Computed values

The reaction PH2C(CH3)3(g) → PHC(CH3)3* + H* (dissociative adsorption) at facing atoms of two dimer rows (bare Si and bare Si) on clean Si(001)-(2×1) (surface cell area 2.36 nm²) was studied in r²SCAN+rVV10, where its P-Si distance at the transition state (a bond that the reaction forms) equals 2.30 Å, its H-Si distance at the transition state (a bond that the reaction forms) equals 1.74 Å, its P-H distance at the transition state (a bond that the reaction breaks) equals 1.86 Å and its lower bound on the transition state's imaginary frequency equals 816 cm-1.